Calculations on a complex of Zr incorporated on the Ga sublattice and Li incorporated on the Ga sublattice in beta-gallium oxide (charge 0, spin 1/2, on the Ga site with 4 O at a mean 1.84 Å and the Ga site with 6 O at a mean 2.00 Å, about C1 symmetry, nucleus: O with 2 Ga at 1.89 to 2.00 Å and 1 Li at 1.94 Å, with the most spin) with PBEsol on HSE06 geometries yield an a_iso(¹⁷O) of -31.8 MHz, an axial component of the ¹⁷O hyperfine tensor, (A∥ − A_iso)/2 of -92.8 MHz, a ¹⁷O quadrupolar coupling constant C_Q of -7.53 MHz and a spin density integrated over the atom's Voronoi cell of 0.612 electrons.